Computed values

formula & space group & method & result & measured \\
\hline
Li3AmO4 & I4/mmm & r²SCAN shifted to the HSE06 gap & ordinary refractive index at 589 nm 2.09; n (E ∥ c, λ = 589 nm) 2.28 & - \\
Ba2CoO4 & Pnma & r²SCAN+U shifted to the HSE06 gap & refractive index along the a axis at 589 nm 2.16; index of refraction along b at a wavelength of 589 nm 2.14; n (E ∥ c, λ = 589 nm) 2.08 & - \\
TlNpO2(CO3) & P6_3/mmc & r²SCAN shifted to the HSE06 gap & ordinary refractive index at 589 nm 1.80; n (E ∥ c, λ = 589 nm) 1.94 & - \\
Hf2ON2 & P1 & r²SCAN shifted to the HSE06 gap & principal refractive index at 589 nm (axis inclined 11° to c) 2.56; principal refractive index at 589 nm approximately along b* 2.56; index of refraction at 589 nm along a principal axis tilted 30° from a 2.59 & - \\
K3Sr2PaTe6 & C2/m & r²SCAN+rVV10 shifted to the HSE06 gap & refractive index at 589 nm approximately along c* 2.50; index of refraction along b at a wavelength of 589 nm 2.64; index of refraction at 589 nm along a principal axis tilted 3° from a 2.64 & - \\
Pr3BiO7 & Cmcm & r²SCAN shifted to the HSE06 gap & refractive index along the a axis at 589 nm 2.17; index of refraction along b at a wavelength of 589 nm 2.16; n (E ∥ c, λ = 589 nm) 2.14 & - \\
RbUO3F & P2_1/m & r²SCAN shifted to the HSE06 gap & principal refractive index at 589 nm (axis inclined 58° to c) 1.89; index of refraction along b at a wavelength of 589 nm 1.92; index of refraction at 589 nm along a principal axis tilted 21° from a 1.96 & - \\
SrPbSe2 & P4/mmm & r²SCAN shifted to the HSE06 gap+SOC & ordinary refractive index at 589 nm 3.87; n (E ∥ c, λ = 589 nm) 4.01 & - \\
Li2In2SiS6 & Cc & r²SCAN shifted to the HSE06 gap & index of refraction along b at a wavelength of 589 nm 2.25; index of refraction at 589 nm along a principal axis tilted 7° from a 2.29; refractive index at 589 nm approximately along c* 2.31 & - \\
VF3 & P2_1/c & r²SCAN+U shifted to the HSE06 gap & index of refraction at 589 nm along a principal axis tilted 49° from a 1.60; index of refraction along b at a wavelength of 589 nm 1.65; principal refractive index at 589 nm (axis inclined 22° to c) 1.67 & VF3 (R-3c): refractive index 1.536 (at 589 nm, in the basal plane) \\
MgV5O12 & P1 & r²SCAN+U shifted to the HSE06 gap & real part of the refractive index at 589 nm with the electric field 23° off the b axis 2.23; index of refraction at 589 nm along a principal axis tilted 21° from a 2.60; principal refractive index at 589 nm (axis inclined 7° to c) 2.63 & - \\
Tl3Sm2DyS6 & C2/m & r²SCAN+rVV10 shifted to the HSE06 gap & index of refraction along b at a wavelength of 589 nm 2.76; refractive index along the a axis at 589 nm 2.76; n(589 nm, E ⊥ ab) 2.83 & - \\
Gd2W2O7 & I4_1/a & r²SCAN+U shifted to the HSE06 gap & ordinary refractive index at 589 nm 2.12; n (E ∥ c, λ = 589 nm) 2.02 & - \\
Tl2Fe(SeO3)2 & C2/m & r²SCAN+U+rVV10 shifted to the HSE06 gap & principal refractive index at 589 nm (axis inclined 7° to c) 2.23; principal refractive index at 589 nm (axis close to the bc-plane normal) 2.36; index of refraction along b at a wavelength of 589 nm 2.43 & - \\
C20H25NO5 & P1 & r²SCAN+rVV10 shifted to the HSE06 gap & index of refraction at 589 nm along a principal axis tilted 25° from a 1.60; principal refractive index at 589 nm (axis inclined 45° to c) 1.75; real part of the refractive index at 589 nm with the electric field 32° off the b axis 1.77 & - \\
CsAuThTe3 & Cmcm & r²SCAN+rVV10 shifted to the HSE06 gap & refractive index along the a axis at 589 nm 3.42; index of refraction along b at a wavelength of 589 nm 3.07; n (E ∥ c, λ = 589 nm) 3.41 & - \\
Ca5PoSe4 & I4/m & r²SCAN+rVV10 shifted to the HSE06 gap & ordinary refractive index at 589 nm 2.46; n (E ∥ c, λ = 589 nm) 2.45 & - \\
NaLi2GdBi2 & P-3m1 & r²SCAN shifted to the HSE06 gap & ordinary refractive index at 589 nm 3.72; n (E ∥ c, λ = 589 nm) 3.68 & - \\
CsCaCuF6 & Imma & r²SCAN shifted to the HSE06 gap & refractive index along the a axis at 589 nm 1.70; index of refraction along b at a wavelength of 589 nm 1.58; n (E ∥ c, λ = 589 nm) 1.60 & - \\
La2FeInO6 & P2_1/c & r²SCAN+U shifted to the HSE06 gap & refractive index at 589 nm approximately along c* 2.15; real part of the refractive index at 589 nm with the electric field 24° off the b axis 2.18; index of refraction at 589 nm along a principal axis tilted 24° from a 2.19 & - \\
Na(H2)(SH) & Pmc2_1 & r²SCAN+rVV10 shifted to the HSE06 gap & refractive index along the a axis at 589 nm 1.53; index of refraction along b at a wavelength of 589 nm 1.59; n (E ∥ c, λ = 589 nm) 1.56 & - \\
C4H16Cl6N2Ti & Pnnm & r²SCAN+rVV10 shifted to the HSE06 gap & refractive index along the a axis at 589 nm 1.79; index of refraction along b at a wavelength of 589 nm 1.80; n (E ∥ c, λ = 589 nm) 1.81 & - \\
C2H8Cl6CuNZr & P2_1/c & r²SCAN+rVV10 shifted to the HSE06 gap & refractive index at 589 nm normal to the bc plane 1.81; index of refraction along b at a wavelength of 589 nm 1.82; n (E ∥ c, λ = 589 nm) 1.96 & - \\
C14H32B2CoO18 & P-1 & r²SCAN+rVV10 shifted to the HSE06 gap & refractive index along the a axis at 589 nm 1.47; principal refractive index at 589 nm approximately along b* 1.68; principal refractive index at 589 nm (axis inclined 4° to c) 1.72 & - \\
Pb3CuO4 & Cmcm & r²SCAN+rVV10 shifted to the HSE06 gap & refractive index along the a axis at 589 nm 2.77; index of refraction along b at a wavelength of 589 nm 2.18; n (E ∥ c, λ = 589 nm) 2.26 & - \\
Rb4MgF6 & R-3c & r²SCAN shifted to the HSE06 gap & ordinary refractive index at 589 nm 1.43; n (E ∥ c, λ = 589 nm) 1.44 & - \\
ordered MgHf0.5Ti0.5N2 & P2/m & r²SCAN shifted to the HSE06 gap & n(589 nm, E ⊥ ab) 2.84; refractive index along the a axis at 589 nm 3.29; index of refraction along b at a wavelength of 589 nm 3.29 & - \\
C4H10Cl2CuN2O4 & C2/c & r²SCAN+rVV10 shifted to the HSE06 gap & index of refraction along b at a wavelength of 589 nm 1.63; index of refraction at 589 nm along a principal axis tilted 8° from a 1.65; refractive index at 589 nm approximately along c* 1.75 & - \\
C12H22ClNO4 & P2_1 & r²SCAN+rVV10 shifted to the HSE06 gap & refractive index at 589 nm approximately along c* 1.59; index of refraction along b at a wavelength of 589 nm 1.62; index of refraction at 589 nm along a principal axis tilted 4° from a 1.63 & - \\
Ba4HfN4 & P-1 & r²SCAN shifted to the HSE06 gap & real part of the refractive index at 589 nm with the electric field 19° off the b axis 2.71; principal refractive index at 589 nm (axis inclined 42° to c) 2.79; index of refraction at 589 nm along a principal axis tilted 43° from a 3.02 & - \\
C12H34Cl2N4O2P2Pt & P-1 & r²SCAN+rVV10 shifted to the HSE06 gap & real part of the refractive index at 589 nm with the electric field 37° off the b axis 1.69; principal refractive index at 589 nm (axis inclined 24° to c) 1.72; real part of the refractive index at 589 nm with the electric field 58° off the b axis 1.72 & - \\
C12H21NO & P-1 & r²SCAN+rVV10 shifted to the HSE06 gap & principal refractive index at 589 nm (axis inclined 39° to c) 1.57; principal refractive index at 589 nm (axis inclined 52° to c) 1.57; real part of the refractive index at 589 nm with the electric field 44° off the b axis 1.65 & - \\